First-principles data

compound, space group, system, functional, remark, surface energy [J/m²]
ScSe2, C2/m, "(001) face, 20.9 Å slab", PET-OMat-S (machine-learned potential), -, 0.3
Sr3InAlSi2, Imm2, "(010) face, 11.9 Å slab", SOGGA, doubtful: it includes the strain energy of another functional's geometry, 0.9